## layer of F atoms adsorbed on stepped Mo(321), 10.8 F atoms per nm²
rev-vdW-DF2 results
remark: this method missed its lab check on pure metals
average adsorption energy per F atom relative to HF(g) − ½ H₂(g), negative if exothermic: -1.60 eV

## gas-phase abstraction Cu(P(CH3)3)(acac) + CH3 → Cu(CH3C(O)CHC(CH2)O)(P(CH3)3) + CH4, acac: acetylacetonate
r2SCAN-D4//ωB97X-D3(BJ) results
remark: the same calculation in ωB97M-V missed its lab check on activation energies
ΔH‡ (298 K, doublet path, vs. separated reactants): 23.4 kJ/mol

## InP (space group F4̄3m, No. 216), recoiling In atom, primary knock-on atom with 4 bonds to P, initial kinetic energy 15.7 eV, directed along [0.27 -0.77 1], 48° from head-on with a bonded neighbor, aimed 1.0 Å wide of the In atom 4.0 Å ahead, one 144-atom simulation at 0 K
RPBE on r2SCAN geometries results
remark: not checked against measurements
maximum potential energy along the trajectory relative to the perfect crystal: 10.93 eV

## sphalerite ZnSe, Cu_{Zn}, N↑ − N↓ equivalent to 1 μB at q = 0 and 0 μB at q = -1
DD-r2SCAN results
transition level ε(0/-) measured from the VBM: 0.86 eV
transition level ε(0/-) measured down from the CBM: 1.95 eV
experimental value: ZnSe (F-43m): defect level above the valence band = 0.6 eV (for Cu, deep acceptor), defect level below the conduction band = 1.98 eV (single crystal, for Cu, acceptor, Cu on Zn site, singly negative to neutral)

## Ga₇AlAs₈ (space group F4̄3m, No. 216), Re_{Al}, chemically ordered alloy
DD-RSH-CAM results
closest rhenium–arsenic distance, charge state +1: 2.40 Å
Δr(Re) from the lattice site, q = +1: 0.03 Å
closest rhenium–arsenic distance, charge state 0: 2.39 Å
Δr(Re) from the lattice site, q = 0: 0.00 Å
closest rhenium–arsenic distance, charge state -1: 2.38 Å
Δr(Re) from the lattice site, q = -1: 0.11 Å

## amorphous oxide with a metal composition of In:Ga:Zn = 1:4:1, O atom (bonded to 1 In and 2 Ga at 1.85 to 2.21 Å), undefected host, quenched structure no. 7
r2SCAN with semicore states results
remark: such values missed their lab check; a learned potential made the glass
¹⁷O quadrupole coupling C_Q (eQV_zz/h): 5.38 MHz

## Ge dangling bond (backed by three O) after H addition, near the GeO₂/Ge(111) interface, 5.9 Å from interface 2 on the amorphous GeO₂ side
HSE06 hybrid DFT results
remark: one site in one model; a lower structure may be missing; not checked against measurements
detachment energy of hydrogen as a free atom, with the charge state staying at 0: 3.62 eV
binding energy relative to an isolated H atom with the Fermi level at the Ge conduction band minimum (positive = bound): 3.45 eV

## β-Si₃N₄(0001) covered with NH₂ (6.0 nm⁻²) and NH (6.0 nm⁻²), band of the symmetric N-H stretch of weakly hydrogen-bonded NH2 bonded to Hf and Si (2 modes per cell) at the reacting site after the step N-HfCl3* + N2H4 → N-HfCl2(NHNH2)* + HCl (earlier: HfCl4 binds at N-H and loses Cl as HCl), 1.5 nm² surface cell
r2SCAN+rVV10 results
remark: not checked against measurements; the product may have lower forms
per-cell infrared absorption intensity for light polarized normal to the surface: 18 km/mol